Simulation summary

calcium zinc tungsten oxide (Ca2ZnWO6) in I4/m, at the lattice parameters of Sr2ZnWO6 / DFT (PBEsol) (remark: doubtful) / mean electron effective mass 2.20 m_e
Br2Cl2In2Pb in C2/m, -1.2% biaxial strain parallel to (001) / DFT-LDA / mean electron effective mass 0.60 m_e
AlCOY in R-3m / vdW-DF-C09 / mean electron effective mass 0.37 m_e
3R-CCl2Lu2, 2 GPa / r2SCAN+D4 / mean electron effective mass 0.50 m_e